DFT (PBEsol) predicts that CoGe₄Ni₂Pt (space group #6) has a ΔH_f of -0.41 eV/atom.